Computed values

| Compound | Space group | System | Method | Remark | Result |
|---|---|---|---|---|---|
| non-crystalline In-Zn oxide of metal composition In:Zn = 5:1 | - | Zn atom (neighbours O at 1.97, 2.02, 2.04 and 2.11 Å; nearest metal In at 3.12 Å), defect-free quenched configuration #5 | LAK ΔSCF on r2SCAN geometries | not checked against measurements; a learned potential made the glass | Zn 2p chemical shift in binding energy, referenced to the average of all Zn sites in the defect-free film 0.50 eV |
| SiH2(NEt2)2 adsorbed on bare β-Ga2O3(010) | - | coverage 0.49 per nm², intact | rev-vdW-DF2//r2SCAN+rVV10 | not checked against measurements; partly dissociated, with a bond stretched by over 18%; the surface is metastable, as it has a lower form; at best metastable, as a reacted form is lower in r2SCAN+rVV10 | adsorption energy (negative if bound) -2.58 eV |
| Cu(111) with 9.1 nm⁻² of Cl added to the clean surface | - | one impact of a neutral 15 eV Ar atom, incident normal to the surface, aimed at a point 0.1 Å from the highest Cu atom, on a line 1.83 Å from Cl 1.6 Å above the top and 1.97 Å from Cl 1.6 Å above the top, slab at 0 K, depths below the host's highest atom, with negative values above it | r2SCAN molecular dynamics | one trajectory, not a mean | E$_{kin}$,slab(t = 1.3 fs) 0.00 eV; E$_{kin}$,slab(t = 8.9 fs) 0.00 eV; E$_{kin}$,slab(t = 16.7 fs) 0.01 eV; E$_{kin}$,slab(t = 25 fs) 0.32 eV; E$_{kin}$,slab(t = 31 fs) 1.40 eV; E$_{kin}$,slab(t = 38.9 fs) 4.41 eV |
| amorphous In-Ga oxide (In:Ga = 2:1) | - | O atom (neighbours Ga at 1.86 Å (which has 3 O), In at 2.06 Å (5 O), In at 2.11 Å (5 O); 2.39 Å from the defect) at an O vacancy (charge 0; the missing O was bonded to 2 In and 1 Ga; nearest metals Ga at 1.6 Å, In at 1.9 Å, In at 2.6 Å, Ga at 3.1 Å and In at 3.6 Å) | LAK on r2SCAN geometries | such values missed their lab check; a learned potential made the glass | C_Q (e²qQ/h) of ¹⁷O 5.91 MHz; electric field gradient asymmetry parameter 0.44 |
| 2H-WSe2 | P63/mmc | O on Se's site next to a vacancy of W, 2H polytype, at the measured lattice, charge -1, Cs symmetry, local vibrational mode: the 2nd highest of 4, an asymmetric W-O-W stretch | HSE06 | the ground state's spin is unsure | ν$_{harm}$ 461 cm⁻¹ |
| reaction of HF with Sn(OH)F$_{2}$–OSn(OH)$_{3}$ (model compound for SnO$_{2}$) that cleaves the Sn–O linkage in aqueous solution | - | alternative path (not the lowest found) with the incoming ligand adding to the metal first, 3 extra explicit waters, 1 M etchant | ωB97M-V/SMD//B3LYP-D4 | this method missed its lab check; the metal has fewer neighbors than in many solids, so may react far more easily than its film; the metal may hold too few waters; ωB97M-V's barriers on metals are below measured ones; forms with a further bridge, which can be much lower, were left out | Gibbs energy of activation at 25 °C taken as the largest increase from the reactants or any preceding minimum 63.4 kJ mol⁻¹ |
| bare Ge(100), with buckled dimers (p(2×2)) | - | Si atom (in C4H13N2Si; bonded to H and 2 N, and to Ge of the surface) of the adsorbed product of the step SiH(NMe2)3 → SiH(NMe2)2* + NMe2*, coverage 0.78 per nm² | PBEsol ΔSCF on r2SCAN+rVV10 geometries | its lab check passed, but had no case like this; the product may have lower forms | Si 2p3/2 BE (vs. E$_{vac}$ of the adsorbate-free surface, one-point calibration to experiment) 105.71 eV |
| reaction AlCpCl* → Al(Cp)* + Cl* on Al-terminated Ni2Al3(10-11) | - | - | rev-vdW-DF2 | this method puts whole depositions too far uphill | energy change of the surface reaction, each species adsorbed on its own -0.18 eV |